r2SCAN run on MgHfO3 (magnesium hafnate) in #99 finished: CBM effective mass = 0.42 m0
rev-vdW-DF2 run on NbCr2Se5S in Cm finished: distance from selenium to the closest atom in its first coordination shell = 2.465 angstrom, first-shell Se bond distance (max.) = 2.610 angstrom
BEEF-vdW run on TaCo4Cu in F-43m, +4.5% biaxial strain in the (001) plane, other dimensions held finished: N(E) within ~0.2 eV of E_F = 1.363 states/eV per atom, spin polarization ratio near the Fermi energy = -57.35 %, maximum atom-resolved spin moment = 1.153 μB
SCAN run on BaHfN2O8 in P-3m1 finished: computed direct band gap = 3.702 eV